First-principles data

triclinic Al3 La4 O12 Y1 in P-1 by GGA-PBEsol => mixing enthalpy with respect to Pnma LaYO₃ and Pnma LaAlO₃ 65.40 meV per atom